First-principles data

| compound | space group | functional | heat of formation [eV atom⁻¹] |
|---|---|---|---|
| CaCuP | P6₃/mmc | r2SCAN | -1.00 |
| TlInSe₂ | R3̄m | r²SCAN+rVV10 | -0.65 |